Computed values

compound; space group; system; theory; result
AgTaWO6; R3, no. 146; electrons in the conduction band; r2SCAN with spin–orbit coupling; "S (600 K, doping 1e+18 cm⁻³) -733 uV/K; S (600 K, doping 1e+19 cm⁻³) -536 uV/K; S (600 K, doping 1e+20 cm⁻³) -341 uV/K; S (600 K, doping 1e+21 cm⁻³) -158 uV/K"
YCuZrS4; Imma, no. 74; -; DFT (r2SCAN); "u_rms(Y) along a at 298 K 0.098 angstrom; root-mean-square displacement of yttrium atoms along b at 298 K 0.086 angstrom; root mean square atomic displacement (Y, ∥ c, 298 K) 0.096 angstrom; u_rms(Cu) along a at 298 K 0.106 angstrom; root-mean-square displacement of copper atoms along b at 298 K 0.135 angstrom; root mean square atomic displacement (Cu, ∥ c, 298 K) 0.114 angstrom"
ZrAuIn; F-43m, no. 216; T/K = 600; DFT (r2SCAN); "κ_lat 6.0 W/m-K; isotopically pure κ_ph 6.1 W/m-K; κ_L at 100 nm grain size 3.8 W/m-K; lattice thermal diffusivity α_L 3.3 mm²/s; C_V 1.82 MJ/(m³ K); heat-capacity-weighted anharmonic phonon linewidth as a percentage of frequency 1.2"
KPrP4O12; P21, no. 4; -; DFT (r2SCAN); ω_LO,max 1328 cm^-1
BaTm2ZnO5; Pnma, no. 62; T/K = 600; DFT (r2SCAN); "κ_lat 2.5 W/m-K; isotopically pure κ_ph 2.5 W/m-K; κ_L at 100 nm grain size 2.1 W/m-K; lattice thermal diffusivity α_L 0.85 mm²/s; C_V 2.97 MJ/(m³ K); heat-capacity-weighted anharmonic phonon linewidth as a percentage of frequency 6.2"
Ga2GeSe; I-42d; -; DFT (r2SCAN); "Fröhlich α (electrons) 0.097; polaronic binding energy of a conduction electron 2.6 meV; polaron effective mass m*_p (electron) 0.055 m0; hole polaron coupling constant (Froehlich alpha) 0.323; hole polaron binding energy 8.5 meV; polaronic hole mass 0.62 m0"
La2Zr2O5S2; I4/mmm, no. 139; electrons in the conduction band; r2SCAN with spin–orbit coupling; "S (300 K, doping 1e+18 cm⁻³) -489 uV/K; S (300 K, doping 1e+19 cm⁻³) -291 uV/K; S (300 K, doping 1e+20 cm⁻³) -100 uV/K; S (300 K, doping 1e+21 cm⁻³) -37 uV/K"
Ba3CoSb2O9; P63/mmc; at 300 K; r2SCAN+U; "frequency at which the normalised accumulated lattice thermal conductivity for 100 nm crystallites reaches 50% 81 cm^-1; frequency at which the normalised accumulated lattice thermal conductivity for 100 nm crystallites reaches 90% 344 cm^-1"
beta-LiUO2(AsO4); -; -; DFT (r2SCAN); "wavenumber of the most intense infrared band 782 cm^-1; integrated molar absorption coefficient of the strongest IR band 1241 km/mol; total intensity of the IR-active modes 6551 km/mol; ω_LO,max 971 cm^-1"
Sr2YAlS5; Cmc21, no. 36; T/K = 300; DFT (r2SCAN); "lattice thermal conductivity κ_L in the a direction 4.2 W/m-K; lattice thermal conductivity along [010] 1.3 W/m-K; κ_L,c 1.6 W/m-K"
Cd5Te4Se; P3m1, no. 156; -; r2SCAN and r2SCAN+rVV10; "electronic contribution to the dielectric constant 7.20; ε_ionic 3.00; refr. index 2.68; double refraction 0.034; reflectance in the transparent region below the gap 0.209; electronic polarizability volume 53.6 Å³ per formula unit"
SrAgScS3; P21/m; -; DFT (r2SCAN); "single-axis rms displacement u_rms (Ag, 298 K) 0.154 angstrom; single-axis rms displacement u_rms (Sr, 298 K) 0.109 angstrom; single-axis rms displacement u_rms (Sc, 298 K) 0.092 angstrom; single-axis rms displacement u_rms (S, 298 K) 0.100 angstrom"